Computed values

## Cr3TeBr7 in P3m1
r2SCAN+U+rVV10 results
electrons per atom (filled shells, Br 4p): 5.4
band centre from the valence band top (filled shells, Br 4p): -2.39 eV

## Ta2V4W5 intermetallic in P-1
DFT (r2SCAN) results
width of hyperbolic range: 0.00 eV
mean interband ε2 from 800 to 2500 nm: 39

## Hg3CrSe2F6 in P-3m1
hybrid DFT (HSE06) results
computed least direct gap: 3.01 eV
computed band gap with spin-orbit coupling: 2.95 eV

## C13H11F6N4P in P21/m
r2SCAN+rVV10 results
volume: 10 Å³/atom

## SrAuScTe3 (strontium gold scandium telluride) in Pnma
r2SCAN+rVV10 results
nearest neighbours (Au–Te): 2.66 Å
nearest neighbours (Sc–Te): 2.97 Å
nearest neighbours (Sr–Te): 3.39 Å

## V3CrFe2 intermetallic in P4/mmm
DFT (r2SCAN) results
colour CIELAB (L*): 78
colour CIELAB (a*): 0.00
colour CIELAB (b*): -1
colour CIELAB (C*): 1

## W2RhPt in P4/mmm
DFT (r2SCAN) results
mean Bader charge (W): 0.77 e
mean Bader charge (Rh): -0.49 e
mean Bader charge (Pt): -1.04 e

## Ag2Au6Sb (silver gold antimonide) in Cmmm
DFT (r2SCAN) results
mean Bader charge (Ag): 0.28 e
mean Bader charge (Au): -0.17 e
mean Bader charge (Sb): 0.48 e

## Ni(NH3)4(NO2)2 in C2/m
r2SCAN+U+rVV10 results
magnetic moment: 0.1 μB/atom

## CoRh2Te2 (cobalt rhodium telluride) in Ibam
DFT (r2SCAN) results
electrons per atom (filled shells, Co 3d): 7.9
band centre from the Fermi level (filled shells, Co 3d): -1.92 eV
electrons per atom (filled shells, Rh 4d): 8.4
band centre from the Fermi level (filled shells, Rh 4d): -2.43 eV
electrons per atom (filled shells, Te 5s): 1.7
band centre from the Fermi level (filled shells, Te 5s): -12.61 eV

## Ba2MgPt2In3 in Cm
DFT (r2SCAN) results
unscreened plasma energy of free electrons: 3.20 eV
least unscreened plasma energy over polarisations: 2.70 eV
lowest plasmon: 10.69 eV
plasmonic quality −ε1/ε2 at 633 nm: 0.09
sunlight absorbed by an opaque piece: 44 %
daylight through a 10 nm film: 32 %

## MgPd6As in P4/mmm
DFT (r2SCAN) results
quadrupole coupling size (As): 6.02 MHz
highest NQR line (As): 3.01 MHz